Computed values

| Compound | Symmetry | Case | Theory | Remark | Result |
|---|---|---|---|---|---|
| aminated monoclinic HfO$_2$(001) slab with 3.8 NH$_2$ and 3.8 OH per nm², both in bridge sites | - | Cl atom (in ClMoO2; bonded to Mo) of the adsorbed product of the step N-H* + MoO2Cl2 → N-MoO2Cl* + HCl, surface coverage 0.95 nm⁻² | PBEsol ΔSCF on r²SCAN+rVV10 geometries | its lab check passed, but had no case like this; the surface is metastable, as it has a lower form; the product may have lower forms | BE(Cl 2p3/2) relative to E$_{vac}$ of the surface prior to adsorption (single-line experimental calibration) 203.19 eV |
| In-Ga-Zn oxide (amorphous, 3:2:1 metal atomic ratio) | - | Ga atom (bonded to 4 O at 1.80 to 1.89 Å), sample 6, generated by quenching, no defect introduced | DFT (r2SCAN) | such values missed their lab check; a learned potential made the glass | gallium-71 quadrupolar coupling C_Q 20.6 MHz; EFG asymmetry parameter η 0.52 |
| ZrHfO$_4$ | Pc | tungsten–lanthanum defect pair (W$_{\mathrm{Hf}}$–La$_{\mathrm{Hf}}$), polar orthorhombic phase, Hf and Zr in alternate (001) planes, charge -1, spin 1, about C1 symmetry, nucleus: Zr with 7 O at 2.01 to 2.34 Å, 3.44 Å from the atom with the most spin | hybrid DFT (HSE06) | - | atomic spin population (Voronoi partitioning) 0.013 electrons; s-orbital spin population in the atom's PAW sphere 0.003 electrons; atomic d spin population ρ$_d$ (PAW sphere) 0.010 electrons |
| AlN with dual cation substitution by Ca (16.7%) and Si (16.7%) in the layered-hexagonal (h-BN-type) phase, layers held planar | - | ε$_{xx}$ = ε$_{yy}$ = +1% referred to the wurtzite phase's (0001) plane, one SQS realization, Al$_{32}$Ca$_8$Si$_8$N$_{48}$ | DFT (PBEsol) | not checked against measurements | ΔE relative to the wurtzite film 377.7 meV per formula unit |
| hafnon (HfSiO$_4$) | - | titanium–aluminum defect pair (Ti$_{\mathrm{Hf}}$–Al$_{\mathrm{Si}}$), ground-state configuration in each charge state | hybrid DFT (HSE06) | the supercell may bias an open shell's anisotropy; not checked against measurements | change in defect formation energy at -1.5% volumetric strain under hydrostatic deformation, charge state +1, Fermi level at the VBM -31 meV; change in defect formation energy at +1.5% volumetric strain under hydrostatic deformation, charge state +1, Fermi level at the VBM 23 meV; formation energy at -2% (001) biaxial strain relative to the unstrained crystal, charge state +1, Fermi level at the valence band maximum -248 meV; formation energy at +2% (001) biaxial strain relative to the unstrained crystal, charge state +1, Fermi level at the valence band maximum 191 meV; change in defect formation energy at -1% strain under uniaxial stress along [100] for charge state +1, most favorable orientation, Fermi level at the VBM -80 meV; change in defect formation energy at +1% strain under uniaxial stress along [100] for charge state +1, most favorable orientation, Fermi level at the VBM 21 meV |
| Ge substituting for Cu at the (211) twin boundary in θ-CuAl2 | - | one solute atom per 0.74 nm² | DFT (PBEsol) | not checked against measurements | Rice-Wang strengthening energy per solute atom (positive = strengthening, negative = embrittling), solute in its most stable site on either fracture surface -1.17 eV |
| diamond-cubic Ge | Fd$\bar{3}$m | nitrogen–carbon defect pair (N$_{\mathrm{Ge}}$–C$_{\mathrm{Ge}}$), ground-state configuration in each charge state | DFT (r2SCAN) | - | lowest eigenvalue of the elastic dipole tensor in charge state 0 (positive for lattice expansion) -24.0 eV; P$_2$ (q = 0), elastic dipole tensor eigenvalue with P$_1$ ≤ P$_2$ ≤ P$_3$ (positive for expansion) -24.0 eV; largest principal value of the elastic dipole tensor in charge state 0 (positive for lattice expansion) 0.0 eV |
| amorphous In-Ga-Zn oxide (In:Ga:Zn = 5:1:6) | - | O atom (bonded to 3 In; 2.93 Å from the defect) at an O vacancy holding one H (charge +1; as H on metal; the missing O was bonded to 1 In and 2 Zn; nearest metals Zn at 1.9 Å, Zn at 2.0 Å, In at 2.3 Å, Zn at 2.8 Å and Zn at 3.1 Å) | DFT (r2SCAN) | not checked against measurements; a learned potential made the glass; includes a lasting rearrangement of the glass; without the cell's charged background, about 0.2 eV higher per unit of positive charge; with the core hole its sign may differ | O 1s binding energy shift in the initial-state approximation, relative to the O mean in the pristine film -0.41 eV; initial-state O 1s core-level binding energy shift relative to the same atom in the defect-free structure -0.07 eV |
| NH$_2$/NH-terminated β-Si$_3$N$_4$(0001) (6.0 NH$_2$ nm⁻², 6.0 NH nm⁻²) | - | band of the N-H stretch of hydrogen-bonded NH bonded to two Si (the lower in wavenumber of 2 such; one mode per cell) at the reacting site after the step N-H* + SiHCl3 → N-SiHCl2* + HCl, 1.5 nm² supercell | rev-vdW-DF2 | such values missed their lab check in r2SCAN+rVV10; the product may have lower forms | ν̃_harm 3089 1/cm |
| the aqueous cleavage of the Si-O bond of Si(OH)F2-OH by HO2⁻ (keeping its O-O bond) | - | 3 further explicit waters, etchant at 1 mol/L, associative path | ωB97M-V/SMD//B3LYP-D4 | this method missed its lab check | gas-phase electronic term ΔE‡_gas of the Gibbs energy of activation at 25 °C 102.1 kJ/mol; continuum solvation contribution to the Gibbs energy of activation at 25 °C -1.5 kJ/mol; ZPE contribution to ΔG‡ at 25 °C -10.1 kJ/mol; thermal correction to ΔH‡ at 25 °C (ZPE not included) 0.5 kJ/mol; entropic contribution (−TΔS‡) to the Gibbs free energy of activation at 25 °C 0.2 kJ/mol |
| In-Ga-Zn oxide (amorphous, 3:1:1 metal atomic ratio) | - | Ga atom (bonded to 4 O; 3.16 Å from the defect) at an O vacancy (charge 0; the missing O was bonded to 2 In, 1 Ga and 1 Zn; nearest metals Ga at 1.4 Å, In at 2.0 Å, In at 2.2 Å, Zn at 2.6 Å and Ga at 3.2 Å) | DFT (r2SCAN) | not checked against measurements; a learned potential made the glass; it may ionize in a larger cell; with the core hole its sign may differ | Ga 1s binding energy shift in the initial-state approximation, relative to the Ga mean in the pristine film 0.14 eV; initial-state Ga 1s core-level binding energy shift relative to the same atom in the defect-free structure -0.05 eV |
| HfN | Fm-3m | Cl migration by the interstitial mechanism, at rest Cl takes a site of N and pushes that atom out | RPBE on rescaled r²SCAN geometries | not checked against measurements; the small cell strains the interstitial, raising its energy; the small cell strains the saddle, raising its energy | classical energy barrier to three-dimensional migration (no ZPE) 1.74 eV; activation energy for three-dimensional migration including r2SCAN zero-point energy 1.74 eV |
| the reaction HCOOH* → HCOO* + H* on Ru(10-15) precovered with 5.9 C2H5 per nm² | - | 1.35 nm² cell | harmonic transition-state theory on r²SCAN+rVV10//rev-vdW-DF2 | the same calculation in rev-vdW-DF2 missed its lab check on clean surfaces' barriers; the layer has a lower arrangement that the search missed; the layer rearranges into a higher form than its reference, and a lower one may exist; the search may have missed a lower arrangement of the layer; any barrier to entering the layer is left out | log10 of the reactive uptake coefficient at 300 °C, excluding site blocking by the layer 0.0 |
| gas-phase ion-pair formation e⁻ + SnMe(NMe2)2 → SnMe(NMe2)⁻ + NMe2⁺ (rearranged) + e⁻ | - | - | B2GP-PLYP-D3(BJ)//ωB97X-D3(BJ) | not checked against measurements | minimum energy thermochemically required for the reaction at 0 K 6.36 eV |
| orthorhombic IrSi | Pnma | F bound to the Si vacancy, F neighboring 4 Ir, incl. Si vacancy formation, μ_F from F$_2$(g), μ_Si from pure Si | PBEsol on rescaled r²SCAN geometries | not checked against measurements | dissolution energy neglecting zero-point vibrations 2.20 eV; solution energy including r2SCAN zero-point energy 2.21 eV |
| gaseous TeMe(OtBu) | - | name: (tert-butoxo)(methyl)tellurium | PBE0-D3(BJ)//ωB97X-D3(BJ) | not checked against measurements | vertical ionization energy 7.68 eV; adiabatic ionization energy 7.36 eV; adiabatic electron affinity (EA_a) 0.60 eV; E(neutral) − E(anion) at the anion's equilibrium geometry 1.67 eV |
| reaction Ir(CH2CHCHCH2)(Cp)* → Ir(CH2CHCHCH2)* + (Cp)* on Ir(111) precovered with 1.9 (Cp) per nm² | - | 1.61 nm² surface supercell | harmonic transition-state theory on RPBE//rev-vdW-DF2 | the layer has a lower arrangement that the search missed; DFT didn't follow the whole path; may be too fast, as any rise to the separated fragments isn't counted; the reactant is unbound in this method, so this means little | log₁₀ of the forward rate constant k$_f$ (s⁻¹) at 200 °C -4.2; log₁₀ of the forward rate constant k$_f$ (s⁻¹) at 300 °C -1.1; log₁₀ of the forward rate constant k$_f$ (s⁻¹) at 400 °C 1.0 |
| the reaction cyclo[C(CH3)N(CH3)SiH2N(CH3)]* → SiH2N(C(CH3)(NCH3))(CH3)* on Ni/Si-terminated NiSi(010) (axes b < a < c) | - | - | rev-vdW-DF2 | not checked against measurements | surface reaction energy ΔE, each adsorbate in its own cell -0.09 eV |
| AA-stacked bilayer 1T-CaI$_2$ | - | site letters run upward through the stack, cations lowercase and anions uppercase | HSE06 on r²SCAN+rVV10 geometries | not checked against measurements | vacuum-aligned VBM at Γ (upper-side vacuum) -7.357 eV; layer-projected weight of the valence band maximum (VBM) on layer 1 from the bottom 50 %; layer-projected weight of the valence band maximum (VBM) on layer 2 from the bottom 50 %; vacuum-aligned CBM at M (top-side vacuum reference) -2.465 eV; layer 1 character of the conduction-band minimum (bottom layer = 1) 50 %; layer 2 character of the conduction-band minimum (bottom layer = 1) 50 % |
| a-Ga$_2$O$_3$ | - | 13 O atoms (those within 4 Å of the defect) at an O vacancy (charge 0; the missing O was bonded to 3 Ga; nearest metals Ga at 1.4 Å, Ga at 1.5 Å, Ga at 2.3 Å, Ga at 3.3 Å and Ga at 3.3 Å) | DFT (r2SCAN) | not checked against measurements; a learned potential made the glass | site-averaged initial-state O 1s CLBE shift relative to the same sites without the defect -0.05 eV |
| gas-phase reaction Sr(Me-amd)2 + H2O → Sr(OH)(Me-amd) + HMe-amd | - | Me-amd: N,N'-dimethylacetamidinato | PBE0-D3(BJ) | not checked against measurements | ΔrS(298 K, 1 bar) 52 J/(mol K) |
| amorphous In-Ga-Zn oxide (In:Ga:Zn = 1:3:6) | - | O atom (neighbours Zn at 1.83 Å (which has 2 O), Zn at 1.91 Å (4 O), Zn at 1.96 Å (4 O); 3.29 Å from the defect) at an O vacancy holding one H (charge 0; as H on metal; the missing O was bonded to 2 Ga and 2 Zn; nearest metals Zn at 2.0 Å, Zn at 2.1 Å, Ga at 2.1 Å, Ga at 2.3 Å and Zn at 3.1 Å) | DFT (r2SCAN) | a learned potential made the glass; this form is never the stable one in HSE06 | s-orbital spin population in the atom's PAW sphere 0.003 electrons; p-orbital spin population in the atom's PAW sphere 0.059 electrons |
| the reaction CCHCHCHC* → CCHCHCC* + H* on Al/Ir-terminated IrAl(110) precovered with 15.6 Al per nm² | - | 1.02 nm² cell | RPBE//rev-vdW-DF2 | the surface itself rearranges | transition-state energy relative to the adsorbed reactant 2.09 eV; activation energy of the reverse reaction from the separately adsorbed products 1.09 eV; transition-state destabilisation relative to the clean surface, both energies referenced to the gas (positive = less stable) 0.28 eV |
| Cu | Fm-3m | randomly placed Br atoms on Cu sites, 5.8 per 100 lattice sites | DFT (PBEsol) | - | ρ$_{calc}$ 8.94 g cm⁻³; ΔV/V$_0$ vs. the defect-free crystal with equal site count (uncertainty ≥ 0.5 percentage points) 6.3 % |